Simulation summary

Rh3Cu (space group R-3m), (11-20) surface, 6.7 Å film by LDA -> work function 4.8 eV